DFT results

At the r2SCAN meta-GGA level, triclinic CuW (space group P-1, no. 2) shows a density of 14.79 g/cm³, an energy above the convex hull of competing phases of 65 meV per atom, a cohesive energy Ec of 5.87 eV atom⁻¹ and a Fermi-level density of states of 0.35 per eV per atom.

At the r2SCAN meta-GGA level, hexagonal VY3C2N2 (space group P6_3/mmc, no. 194) shows a density of 5.74 g/cm³, an energy above the convex hull of competing phases of 24 meV per atom, a cohesive energy Ec of 6.47 eV atom⁻¹ and a Fermi-level density of states of 0.19 per eV per atom.

At the r2SCAN meta-GGA level, trigonal ZrInN (space group P3m1, no. 156) shows a density of 7.27 g/cm³, an energy above the convex hull of competing phases of 161 meV per atom, a cohesive energy Ec of 5.43 eV atom⁻¹ and a Fermi-level density of states of 0.26 per eV per atom.

According to r²SCAN+rVV10, hexagonal Co2NbAs3 (space group P-6m2, no. 187) (spin polarization neglected) has a density of 8.17 g/cm³, a cohesive energy Ec of 4.72 eV atom⁻¹ and a Fermi-level density of states of 0.431 per eV per atom.